Calculations on an O atom (bonded to 2 In and 2 Zn; 3.22 Å from the defect) at an O vacancy with one H 2.1 Å away (charge -1; as H on metal; the missing O was bonded to 2 In and 2 Zn; the metals nearest to the vacant site are In at 1.4 Å, Zn at 2.2 Å, Zn at 2.6 Å, Zn at 2.7 Å and In at 2.7 Å) in amorphous In-Ga-Zn oxide (In:Ga:Zn = 5:1:6) with HSE06 on r2SCAN geometries (remark: such values missed their lab check; a learned potential made the glass; the structure isn't a minimum in HSE06; it may ionize in a larger cell; metals trap two of the electrons, and in HSE06 such forms are almost never as stable as charge +1) yield a NQCC C_Q for ¹⁷O of 2.65 MHz.